[PBEsol on HSE06 geometries] cubic GaAs, Mn at the Ga position (Mn(Ga)), charge -1, spin 5/2, about Td symmetry, nucleus: As with 4 Ga at 2.44 to 2.45 Å, 6.2 Å from the atom with the most spin, mean of 12 alike: quadrupole coupling eQVzz/h of ⁷⁵As = -8.78 MHz, net spin on the atom (in its Voronoi cell) = 0.010 electrons